First-principles data

At the optB88-vdW level, NaLiTaNbO6 in C2 (remark: doubtful: the cell and its end members may not have kept one structure) shows an energy of mixing from Li2TaNbO6 and Na2TaNbO6 in the C2 structure of 0.752 meV/atom.